Calculated properties

clean GaN(10-10) surface, etch step *NH2 + *NH → *N + NH3(g) (NH3 forming from NH2 and a neighbouring NH; once the site has reacted with 3 HF), 0.99 nm² cell | HSE06-D3(BJ)//r2SCAN+rVV10 | calculated Eg of the thin slab at the TS, surface states included: 2.91 eV | calculated HOMO–LUMO gap of the thin slab after the step (including surface states, any gaseous product removed): 2.67 eV | top of the slab's occupied states relative to vacuum at the end of the step, with any evolved gas removed: -8.20 eV | lowest unoccupied energy level of the slab relative to vacuum after the reaction step and removal of any gaseous product: -5.54 eV
α-cristobalite SiO2(101) slab terminated by 4.9 single Si–OH groups per nm² of surface, etch step (*NH)(*O)2SiF + HF(g) → (*NH)(*O)SiF2 + *OH (HF breaking the Si-O back bond; NH in place of one of the site's O neighbours), 1.63 nm² cell | HSE06-D3(BJ)//r2SCAN+rVV10 | calculated electronic band gap of the thin slab prior to the step, with surface states included: 6.92 eV | highest occupied level of the slab relative to the vacuum level before reaction: -8.23 eV | slab conduction band minimum (CBM) including surface states, relative to vacuum, before reaction: -1.31 eV | calculated post-reaction thin-slab bandgap (products adsorbed, surface states included): 6.78 eV
H/Si(111) at a coverage of one H on every top-layer Si atom, etch step (*Si)GeH2(OH) → *SiH + GeH(OH)(g) (GeH(OH) leaving), 1.15 nm² cell | HSE06-D3(BJ)//r2SCAN+rVV10 (remark: its k-points omit Γ, so the gap may be too wide) | calculated electronic band gap of the thin slab prior to the step, with surface states included: 1.85 eV | highest occupied level of the slab relative to the vacuum level before reaction: -5.58 eV | slab conduction band minimum (CBM) including surface states, relative to vacuum, before reaction: -3.73 eV | calculated Eg of the thin slab at the TS, surface states included: 1.82 eV | calculated HOMO–LUMO gap of the thin slab after the step (including surface states, any gaseous product removed): 1.85 eV | top of the slab's occupied states relative to vacuum at the end of the step, with any evolved gas removed: -5.27 eV
β-Si3N4(0001) surface with 6.0 NH2 groups and 6.0 NH groups per nm², etch step (*N)2(*NH)SiF + H2O(g) → (*N)2SiF(OH)···*NH2 (H2O adding across the Si-N back bond (to *NH); biaxially strained by +2%), 1.56 nm² cell | HSE06-D3(BJ)//r2SCAN+rVV10 | calculated electronic band gap of the thin slab prior to the step, with surface states included: 4.37 eV | highest occupied level of the slab relative to the vacuum level before reaction: -5.10 eV | slab conduction band minimum (CBM) including surface states, relative to vacuum, before reaction: -0.74 eV | calculated Eg of the thin slab at the TS, surface states included: 4.41 eV | calculated post-reaction thin-slab bandgap (products adsorbed, surface states included): 4.27 eV